Calculated properties

crystal	symmetry	experimental value	theory	remark	heat of formation [eV atom⁻¹]
Mg2Ru2O7 (magnesium ruthenium oxide)	Fd-3m	-	PBEsol	-	-1.5
RuNb3 intermetallic	P2_1/m	-	r²SCAN+rVV10	doubtful: it includes the strain energy of another functional's geometry	-0.2
YZn2Ga2 intermetallic	I4/mmm	-	PET-OMat-S (machine-learned potential)	-	-0.4
Ge1 S1 Se1 Sn1	Pmmn	-	HSE06	doubtful: it includes the strain energy of another functional's geometry	-0.2
Au3Ge	P63/mmc	-	PBEsol	-	0.1
ZnGa2Po4	Ama2	-	PET-MAD-S 1.6 (machine-learned potential)	-	-0.3
Sc2O3 (scandium oxide)	C2/m	Sc2O3 (C-type, Ia-3): formation enthalpy = -1906 kJ/mol	LDA	-	-3.9
BaNi2Ga5 intermetallic	Immm	-	HSE06	-	-0.5
Fe4Pt3 intermetallic	I4/mmm	-	MACE-MPA-0 (machine-learned potential)	-	-0.2
TaMoCo3Cu	R3m	-	AM05	doubtful: it includes the strain energy of another functional's geometry	0.0
Hf8Co3Cu	C222	-	r²SCAN	-	-0.2
Na2TiF6 (sodium titanium fluoride)	P-31m	-	RPA@r²SCAN	doubtful: it includes the strain energy of another functional's geometry	-3.3